| Crystal | Space group | System | Theory | Remark | Result |
|---|---|---|---|---|---|
| tetragonal V3Si2 | P4/mbm, no. 127 | - | DFT-r2SCAN | - | lattice constant a 6.331 Å; lattice parameter c 3.241 Å; D_calc 5.343 g/cm³; average nearest-neighbor distance 2.396 Å; closest atom–atom distance 2.345 Å |
| triclinic ZnInGa3 | P1, no. 1 | - | DFT-r2SCAN | - | lattice constant a 4.099 Å; lattice parameter b 4.103 Å; lattice parameter c 6.468 Å |
| MgZnGe3O8 | Cm | - | DFT-r2SCAN | - | lattice constant a 9.845 Å; lattice parameter b 5.691 Å; lattice parameter c 4.906 Å |
| tetragonal Ti3Ag2Al | P4/mmm, no. 123 | - | DFT-r2SCAN | - | lattice constant a 2.856 Å; lattice parameter c 12.32 Å; D_calc 6.385 g/cm³; average nearest-neighbor distance 2.838 Å; average distance d_avg from Ag to the 13 nearest atoms 2.981 Å |
| tetragonal americium(III) oxychloride | P4/nmm, no. 129 | I substitutional on Cl, substitution level 1/8 | DFT-PBEsol | - | lattice constant a 3.950 Å; lattice parameter c 6.937 Å; average of the 13 shortest interatomic distances from the doping site 3.295 Å; change in cell volume per atom 4.054 % |
| Li3HTeO4 | P21/m | Cu substituting for Li (site 1 of 2), 1 in 12 | r2SCAN+D3(BJ) | - | lattice constant a 5.414 Å; lattice parameter b 6.302 Å; lattice parameter c 6.486 Å; average of the 4 shortest interatomic distances from the doping site 2.103 Å; change in cell volume per atom 0.182 % |
| monoclinic SrV2O5 | P21/m, no. 11 | Y substitutional on Sr, substitution level 1/4 | DFT-r2SCAN | - | lattice constant a 4.993 Å; lattice parameter b 3.662 Å; lattice parameter c 11.29 Å; average of the 8 shortest interatomic distances from the doping site 2.401 Å; change in cell volume per atom -2.934 % |
| tetragonal ScTiCu4GaAl | P4/mmm, no. 123 | Sn substitutional on Al, substitution level 1/4 | DFT-r2SCAN | - | lattice constant a 4.278 Å; lattice parameter c 6.158 Å; average of the 8 shortest interatomic distances from the doping site 2.683 Å; change in cell volume per atom 1.467 % |
| A15 V3Sn | Pm-3n, no. 223 | As substitutional on Sn, substitution level 1/8 | DFT-r2SCAN | - | lattice constant a 4.908 Å; average of the 12 shortest interatomic distances from the doping site 2.653 Å; change in cell volume per atom -1.630 % |
| triclinic LaCoN3 | P-1, no. 2 | - | DFT-r2SCAN | - | lattice constant a 4.219 Å; lattice parameter b 5.404 Å; lattice parameter c 7.006 Å |
| rhombohedral BaCa2LaAg4 | R-3m, no. 166 | - | DFT-r2SCAN | - | lattice constant a 5.384 Å; lattice parameter c 26.86 Å |
| monoclinic BaSrGeO4 | P21/m, no. 11 | La substitutional on Ba, x_La = 12.5% | DFT-r2SCAN | - | lattice constant a 5.834 Å; lattice parameter b 5.952 Å; lattice parameter c 7.226 Å; average of the 8 shortest interatomic distances from the doping site 2.716 Å; change in cell volume per atom -0.381 % |
| monoclinic CuAs3O8 | C2/m, no. 12 | P substitutional on As (6-fold site), substitution level 1/12 | DFT-r2SCAN | - | lattice constant a 8.001 Å; lattice parameter b 5.201 Å; lattice parameter c 7.671 Å; average of the 6 shortest interatomic distances from the doping site 1.713 Å; change in cell volume per atom -0.275 % |
| Mn | I-43m | Zn substituting for Mn (site 3 of 4), 1 in 29 | DFT-PBEsol | doubtful | lattice constant a 8.514 Å |
| hexagonal Zr6CuAs2 | P-62m, no. 189 | - | DFT-r2SCAN | - | lattice constant a 7.449 Å; lattice parameter c 3.701 Å; D_calc 7.103 g/cm³; average nearest-neighbor distance 2.770 Å; closest atom–atom distance 2.629 Å |
| TaRuCoPt | Pmmm | Rh substituting for Co, 1 in 8 | DFT-PBEsol | - | lattice constant a 3.733 Å; lattice parameter b 3.779 Å; lattice parameter c 3.925 Å; average of the 12 shortest interatomic distances from the doping site 2.723 Å; change in cell volume per atom 0.760 % |
| orthorhombic Hg3Zn3Se2Te4 | Pmm2, no. 25 | - | DFT-r2SCAN | - | lattice constant a 4.367 Å; lattice parameter b 4.382 Å; lattice parameter c 18.64 Å |
| RbAg3Te2 | P-3m1 | - | DFT-HSE06 | - | lattice constant a 6.101 Å; lattice parameter c 7.151 Å |
| A15 V3Pd | - | As substitutional on vanadium, substitution level 1/24 | DFT-r2SCAN | - | lattice constant a 4.786 Å; average of the 14 shortest interatomic distances from the doping site 2.807 Å; change in cell volume per atom 0.320 % |
| trigonal In2GaTe3 | P-3m1, no. 164 | Sn substitutional on Ga, substitution level 1/4 | DFT-r2SCAN | - | lattice constant a 4.366 Å; lattice parameter c 10.67 Å; average of the 6 shortest interatomic distances from the doping site 3.115 Å; change in cell volume per atom 2.230 % |
| PbAt2 | P63mc | - | r2SCAN+rVV10 | - | lattice constant a 4.608 Å; lattice parameter c 14.54 Å; D_calc 7.791 g/cm³; average nearest-neighbor distance 3.313 Å; average interlayer distance d 7.269 Å |
| cubic TiMn2Sb | Fm-3m, no. 225 | - | DFT-r2SCAN | doubtful | lattice constant a 6.358 Å |
| orthorhombic Y2PtZn3 | Pmm2, no. 25 | Al substitutional on Zn (next to 2 Pt and 1 Zn), substitution level 1/24 | DFT-r2SCAN | - | lattice constant a 3.603 Å; lattice parameter b 4.390 Å; lattice parameter c 7.595 Å; average of the 3 shortest interatomic distances from the doping site 2.521 Å; change in cell volume per atom 0.195 % |
| monoclinic ordered Hf0.25Zr0.5Ti0.25N | C2/m, no. 12 | - | DFT-r2SCAN | - | lattice constant a 10.55 Å; lattice parameter b 3.177 Å; lattice parameter c 5.503 Å |
| D022 VPd3 | - | Sn substitutional on Pd (site 2 of 2), substitution level 1/24 | DFT-r2SCAN | - | lattice constant a 3.860 Å; lattice parameter c 7.891 Å; average of the 12 shortest interatomic distances from the doping site 2.795 Å; change in cell volume per atom 1.692 % |
| Y4SiAsS2 | P2/m | In substituting for Si, 1 in 4 | DFT-r2SCAN | - | lattice constant a 7.018 Å; lattice parameter b 4.030 Å; lattice parameter c 7.043 Å; average of the 6 shortest interatomic distances from the doping site 2.949 Å; change in cell volume per atom 1.035 % |
| trigonal NbMo3Fe8 | P3m1, no. 156 | Ni substitutional on Fe (site 4 of 4), substitution level 1/24 | DFT-PBEsol | doubtful | lattice constant a 4.640 Å; lattice parameter c 7.654 Å; average of the 12 shortest interatomic distances from the doping site 2.529 Å; change in cell volume per atom -0.043 % |
| tetragonal magnesium orthogermanate | I41/amd, no. 141 | - | DFT-HSE06 | - | lattice constant a 5.828 Å; lattice parameter c 8.241 Å |
| monoclinic Rb2Si2Se5 | C2/c, no. 15 | Br substitutional on Se (site 2 of 6), substitution level 1/20 | DFT-PBEsol | - | lattice constant a 15.59 Å; lattice parameter b 16.52 Å; lattice parameter c 9.350 Å; average of the 2 shortest interatomic distances from the doping site 2.737 Å; change in cell volume per atom 0.863 % |
| cubic copper(I) tetracyanoborate | P-43m, no. 215 | Cl substitutional on N, substitution level 1/16 | DFT-PBEsol | - | lattice constant a 5.406 Å; average distance from the dopant site to its nearest neighbor 1.651 Å; change in cell volume per atom 1.991 % |
| trigonal Sc3Pd2Cu | P-3m1, no. 164 | Zr substitutional on Sc (next to 1 Cu and 7 Pd), substitution level 1/18 | DFT-r2SCAN | - | lattice constant a 4.637 Å; lattice parameter c 11.39 Å; average of the 8 shortest interatomic distances from the doping site 2.813 Å; change in cell volume per atom 0.377 % |
| orthorhombic Si4C3Ge | Pmm2, no. 25 | N substitutional on C (site 2 of 2), x_N = 16.7% | DFT-r2SCAN | - | lattice constant a 3.061 Å; lattice parameter b 7.150 Å; lattice parameter c 4.519 Å; average of the 4 shortest interatomic distances from the doping site 1.998 Å; change in cell volume per atom 0.479 % |